DFT results

We ran vdW-DF-C09 on the (010) surface of SrCaHgP2 (Cmc21) (8.3 Å film) (remark: doubtful: it includes the strain energy of another functional's geometry) and found that its surface formation energy is 1.04 J m-2.